La2MnCuAs2O2 in P-4m2 / DFT (r2SCAN) / absorptive part of the interband relative permittivity at 3 eV: 9.8 / absorptive part of the interband relative permittivity at 5 eV: 6.7
Li4Sc3NpTe8 in R-3m / r²SCAN+rVV10 / barycentre of the filled part of the Te 5s band referenced to the valence band edge E_v: -11.17 eV / 5p orbital population per Te atom (occupied states): 4.8 / barycentre of the filled part of the Te 5p band referenced to the valence band edge E_v: -2.79 eV
Cu2PbBa2Tl2O8 in I4/mmm / DFT (r2SCAN) / formation enthalpy: -1.40 eV atom⁻¹
Ba2In2Bi2P in C2/m / r²SCAN+rVV10 / density of states at the Fermi energy: 0.26 per eV per atom
Bi2Hg in C2/c / r²SCAN+rVV10 / maximum ρλ over the transport axes: 11.5 ×10⁻¹⁶ Ω m²
C8H12Cl3N5Os in C2/c / r²SCAN+rVV10 / 5d orbital population per Os atom (occupied states): 5.6 / barycentre of the filled part of the Os 5d band referenced to the valence band edge E_v: -4.02 eV / 2p orbital population per C atom (occupied states): 2.8 / barycentre of the filled part of the C 2p band referenced to the valence band edge E_v: -4.76 eV / 2p orbital population per N atom (occupied states): 3.4 / barycentre of the filled part of the N 2p band referenced to the valence band edge E_v: -5.46 eV
NiCoHf2 in Amm2 / DFT (r2SCAN) / C11: 219 GPa / C12: 114 GPa / C13: 144 GPa / C22: 212 GPa / C23: 115 GPa / C33: 242 GPa
Eu6In2NH in Fm-3m / r²SCAN+rVV10 / density of states at the Fermi energy: 1.16 per eV per atom
Al13Mn4Si4 in F-43m / DFT (r2SCAN) / density of states at the Fermi energy: 0.24 per eV per atom
pyrochlore Tc2Sm2O7 / DFT (r2SCAN) / C11: 318 GPa / C12: 143 GPa / C44: 106 GPa
CaBi2O4 in Fdd2 / DFT (r2SCAN) / electric field gradient V_zz at Ca: 0.57 ×10²¹ V/m² / Ca quadrupolar asymmetry parameter η_Q: 0.26 / Ca quadrupolar coupling constant C_Q (absolute value): 0.564 MHz / highest Ca NQR frequency: 0.120 MHz / electric field gradient V_zz at Bi: 20.0 ×10²¹ V/m² / Bi quadrupolar asymmetry parameter η_Q: 0.64
URbSeS in R3m / r²SCAN+rVV10 / saturation magnetization: 0.29 T / spin polarisation P(E_F): 100 %
Bi2ZnSr in Pnma / r²SCAN+rVV10 / average interband dielectric loss factor ε″ over the 800–2500 nm band: 33
NpPbNa2Cl8 in P2/m / r²SCAN+rVV10 shifted to the HSE06 gap / refractive index n (λ → ∞): 1.81 / ε_∞: 3.29 / real refractive index (589 nm): 1.89 / optical birefringence (λ → ∞): 0.088 / optical birefringence at 589 nm: 0.141 / E_onset (direct absorption, α = 1/μm): 2.21 eV
Pt2CeCaAs2 in P-3m1 / DFT (r2SCAN) / Fermi-level DOS including spin-orbit effects: 0.83 per eV per atom
Mg2Ag3 in C2/m / DFT (r2SCAN) / ⟨q_Bader⟩(Mg): 1.53 e / ⟨q_Bader⟩(Ag): -1.02 e
Rb2LaCeTe4 in P2/m / r²SCAN+rVV10 / theoretical minimum direct band gap: 1.06 eV / theoretical fundamental gap including spin–orbit effects: 0.99 eV
TiK3Br6 in P2_1/c / r²SCAN+U+rVV10 / formation enthalpy: -1.77 eV atom⁻¹
sodium hexafluoroarsenate(V) in Fm-3m / DFT (r2SCAN) / splitting of the top two valence bands: 0.00 eV
AcNO5H2 in P2_1 / r²SCAN+rVV10 / m_h* along a: 2.3 mₑ / hole effective mass along the b axis: 2.4 mₑ
Sn2RhMg in Cmcm / DFT (r2SCAN) / incompressibility: 94 GPa
Sr2GdCu2RuO8 in P4/mmm / DFT (r2SCAN) / fractional change in magnetic moment per fractional change in volume: 0.09 / inverse volume compressibility: 143 GPa [experiment: bulk modulus 147 GPa (tetragonal Gd-1212, powder, 298 K, Birch-Murnaghan fit to 32 GPa, B0' = 8.5, synchrotron XRD)]
ZnVNbTi in P4mm / DFT (r2SCAN) / formation enthalpy: -0.07 eV atom⁻¹
RuSrGe in P4/nmm / r²SCAN+rVV10 / density of states at the Fermi energy: 0.24 per eV per atom